Calculated properties

We ran r2SCAN meta-GGA on Ag6VF12 [R-3] and found that its gap slope with pressure is 13.7 meV/GPa, its calculated gap slope with log volume is -0.64 eV, its calculated least direct gap slope with log volume is -0.67 eV, its log moment slope with log volume is -3.66 and its hydrostatic bulk modulus is 46.6 GPa.

We ran r²SCAN+rVV10 on BaCa₃Se₄ [P6₃/mmc] and found that its gap slope with pressure is -37.1 meV/GPa, its calculated gap slope with log volume is 1.83 eV, its calculated least direct gap slope with log volume is 1.11 eV and its hydrostatic bulk modulus is 49.4 GPa.

We ran r²SCAN+U on CrMoO₃ [R3̄] and found that its gap slope with pressure is -0.3 meV/GPa, its calculated gap slope with log volume is 0.07 eV, its log moment slope with log volume is 0.46 and its hydrostatic bulk modulus is 213 GPa.

When BiRhO₃ [Cmcm] is calculated with r2SCAN meta-GGA, the gap slope with pressure is 2.8 meV/GPa, the calculated gap slope with log volume is -0.42 eV, the calculated least direct gap slope with log volume is -1.89 eV and the hydrostatic bulk modulus is 149 GPa.

Measurements on Cs2AgBiBr6 (Fm-3m) find a bulk modulus of 27.3 GPa. We ran r²SCAN+rVV10 on Cs2AgBiBr6 [Fm-3m] and found that its gap slope with pressure is -68.4 meV/GPa, its calculated gap slope with log volume is 1.90 eV, its calculated least direct gap slope with log volume is -0.04 eV and its hydrostatic bulk modulus is 27.8 GPa.

When AgHfF6 [Fm-3m] is calculated with r2SCAN meta-GGA, the gap slope with pressure is -19.9 meV/GPa, the calculated gap slope with log volume is 1.40 eV, the calculated least direct gap slope with log volume is 1.13 eV, the log moment slope with log volume is 0.00 and the hydrostatic bulk modulus is 70.7 GPa.

When Ta2Sb2S7 [Imm2] is calculated with r²SCAN+rVV10, the gap slope with pressure is -38.8 meV/GPa, the calculated gap slope with log volume is 0.55 eV, the calculated least direct gap slope with log volume is 0.39 eV and the hydrostatic bulk modulus is 14.2 GPa.

We ran r2SCAN meta-GGA on NaSr₂AlP₃ [C2/m] and found that its gap slope with pressure is -13.2 meV/GPa, its calculated gap slope with log volume is 0.65 eV, its calculated least direct gap slope with log volume is 0.65 eV and its hydrostatic bulk modulus is 49.3 GPa.

When Bi3RuO7 [C2221] is calculated with r2SCAN meta-GGA, the gap slope with pressure is -35.6 meV/GPa, the calculated gap slope with log volume is 4.45 eV, the calculated least direct gap slope with log volume is 3.38 eV, the log moment slope with log volume is 0.65 and the hydrostatic bulk modulus is 125 GPa.

When SrMg2Ga2N4 [Cm] is calculated with r2SCAN meta-GGA, the gap slope with pressure is 47.2 meV/GPa, the calculated gap slope with log volume is -6.10 eV, the calculated least direct gap slope with log volume is -6.10 eV and the hydrostatic bulk modulus is 129 GPa.

When C₁₀H₆Br₄Cl₂HgN₂ [P4̄b2] is calculated with r²SCAN+rVV10, the gap slope with pressure is -50.9 meV/GPa, the calculated gap slope with log volume is 0.83 eV, the calculated least direct gap slope with log volume is 1.61 eV and the hydrostatic bulk modulus is 16.2 GPa.

When CH₃O₄PZn [R3̄] is calculated with r²SCAN+rVV10, the gap slope with pressure is 79.0 meV/GPa, the calculated gap slope with log volume is -3.29 eV, the calculated least direct gap slope with log volume is -3.26 eV and the hydrostatic bulk modulus is 41.7 GPa.